Calculated properties

According to r²SCAN with HSE06 band edges, Zr on Sc's site in KSc2F7 in Cmmm (in the growth that favours it most) has a defect formation energy at the valence band maximum (q = +1) of -6.46 eV and a defect formation energy at the valence band maximum (q = 0) of 0.72 eV.
At the HSE06 level, N replacing S (NS) in 2H-MoS2 (remark: shallow levels aren't counted) shows a most positive stable charge state of 0 e and a most negative stable charge state of -1 e.
At the r²SCAN level, the (021) surface plane of C49 HfGe2 (top layer Ge, then Ge and Hf) shows an isotropic part of the surface stress tensor (positive for tension) of 2.9 N/m.
According to DD-RSH-CAM, a Ge-on-Lu antisite (GeLu) in monoclinic Lu6Ge4O17 in No. 13 (site 4g at 0.33 0.41 0.69) (remark: further charges may be stable) has a charge-state transition level (1+/1-) referenced to the VBM of 4.87 eV and a charge-state transition level (1+/1-) under the CBM of 2.29 eV.
At the r²SCAN level, the (0001) surface plane of rhombohedral IrCo3Sc2 in No. 166 (top layer half a layer of Ir, then Sc) shows a m_loc of the uppermost Co sites of 1.75 μB.
At the r²SCAN level, the (111) surface plane of cubic PtFe3 in No. 225 (top layer half a layer of Fe, then Fe and Pt) shows a m_loc of the uppermost Fe sites of 3.02 μB and a m_loc of the uppermost Pt sites of 0.53 μB.
According to r²SCAN+rVV10, the (11-20) surface plane of rhombohedral ordered Hg0.5Cd0.5Te in No. 160 (top layer HgCdTe2, then HgCdTe2) has a surface formation energy of 0.31 J/m².
According to DD-RSH-CAM, Li replacing Ca (LiCa) in orthorhombic Al2Ca2O5 in No. 69 (remark: further charges may be stable) has a charge-state transition level (0/1-) referenced to the VBM of 1.74 eV and a charge-state transition level (0/1-) under the CBM of 5.22 eV.
At the r²SCAN level, Mn on Ga's site next to interstitial Be in wurtzite GaN in P63mc shows an E_bind (Mn_{Ga}[1+] + Be_{i}[2+] → (Mn_{Ga}-Be_{i})[3+], positive = bound) of -0.43 eV, an E_bind (Mn_{Ga}[0] + Be_{i}[2+] → (Mn_{Ga}-Be_{i})[2+], positive = bound) of 0.43 eV and an E_bind (Mn_{Ga}[1-] + Be_{i}[2+] → (Mn_{Ga}-Be_{i})[1+], positive = bound) of 1.35 eV.
At the r²SCAN level, interstitial Ti diffusion in monoclinic ZrO2 in No. 14 (charge state +2) (remark: If the spin changes on the way, to 2 unpaired electrons, the barrier in HSE06 could be as low as 2.35 eV) shows a barrier to migration in the [1 0 1] direction of 2.60 eV and an upper bound on the 3D migration barrier of 2.84 eV.
According to r²SCAN with HSE06 band edges, a vacant N site (VN) in tetragonal Al2MgSiN4 in No. 121 (in the growth that favours it most) has a defect formation energy at the valence band maximum (q = +3) of -2.25 eV, a defect formation energy at the valence band maximum (q = +2) of -1.60 eV, a defect formation energy at the valence band maximum (q = +1) of -0.56 eV, a defect formation energy at the valence band maximum (q = 0) of 3.39 eV and a defect formation energy at the valence band maximum (q = -1) of 8.01 eV.
According to DD-RSH-CAM, interstitial H in Zn4P6N12S in I-43m has a charge-state transition level (1+/1-) referenced to the VBM of 4.58 eV and a charge-state transition level (1+/1-) under the CBM of 2.26 eV.
At the r²SCAN level, the (10-11) surface plane of rhombohedral Al4AuSrGe2 in No. 166 (top layer half a layer of Sr, then Al) shows a workfunction of 3.38 eV.
According to HSE06, a Be–vacancy defect pair (BeB–VB) in c-BN (remark: Be_B–v_B can rearrange into a lower defect; another spin is within 0.1 eV) has a total spin moment for q = 0 of 2 μB.
According to r²SCAN with HSE06 band edges, a Pt-on-Bi antisite (PtBi) in cubic Pt2Bi2O7 in No. 227 has a charge-state transition level (1+/1-) referenced to the VBM of 0.69 eV and a charge-state transition level (1+/1-) under the CBM of 1.40 eV.
According to DD-RSH-CAM, As replacing W (AsW) in 2H-WSe2 in No. 194 (remark: further charges may be stable) has a charge-state transition level (0/1-) referenced to the VBM of 0.58 eV and a charge-state transition level (0/1-) under the CBM of 0.94 eV.
At the r²SCAN with HSE06 band edges level, a vacant Si site (VSi) in orthorhombic BaSi6N8 in No. 44 (site 4d at 0 0.37 0.48) shows a photoluminescence linewidth at 300 K for recombination of a conduction-band electron with the defect in charge state -1 of 0.63 eV.
At the r²SCAN level, the (001) surface plane of monoclinic CuPdCa2 in No. 11 (top layer Ca, then Pd) shows an isotropic part of the surface stress tensor (positive for tension) of 0.9 N/m.
According to r²SCAN+rVV10, beta-SnS in No. 63 has a distance to the convex hull of 23 meV atom⁻¹, an energy of cohesion of 3.77 eV per atom, a density of 5.25 g cm⁻³ and a heat of formation with spin-orbit effects included of -0.488 eV per atom. Experimentally, SnS (Pnma) has a cohesive energy of 682 kJ/mol (heats of formation) and a formation enthalpy of -100 kJ/mol (298 K). Experimentally, SnS (orthorhombic, Pnma) has a density of 5.2 g/cm³.
At the r²SCAN with HSE06 band edges level, Co replacing Lu (CoLu) in triclinic Lu2Ge2O7 in No. 2 (site 2i at 0.23 0.45 0.24) (remark: further charges may be stable) shows a charge-state transition level (1+/0) referenced to the VBM of 0.57 eV, a charge-state transition level (1+/0) under the CBM of 4.74 eV, a charge-state transition level (0/1-) referenced to the VBM of 2.23 eV, a charge-state transition level (0/1-) under the CBM of 3.07 eV, a charge-state transition level (1-/2-) referenced to the VBM of 5.17 eV and a charge-state transition level (1-/2-) under the CBM of 0.13 eV.
At the r²SCAN+U level, a neutral vacant H site (VH) in hexagonal Fe2H3P3O9 in No. 176 (H-rich) shows a formation energy before relaxation of 1.76 eV and a total moment difference (final − initial) of 1 μB.
At the r²SCAN+rVV10 with HSE06 band edges level, O replacing Se (OSe) in monoclinic Al2Se3 in No. 9 (site 4a at 0.14 0.42 0.36) (remark: further charges may be stable) shows a number of unpaired electrons per defect of charge +1 of 1, a number of unpaired electrons per defect of charge 0 of 0.00 and a number of unpaired electrons per defect of charge -2 of 0.00.
At the r²SCAN with HSE06 band edges level, interstitial F in BaAgSeF in P4/nmm shows a charge-state transition level (0/1-) referenced to the VBM of 1.19 eV and a charge-state transition level (0/1-) under the CBM of 1.08 eV.
According to r²SCAN+rVV10, the (01-12) surface plane of rhombohedral CdRb4Br6 in No. 167 (top layer half a layer of Rb, then Br) has an isotropic part of the surface stress tensor (positive for tension) of 0.1 N/m.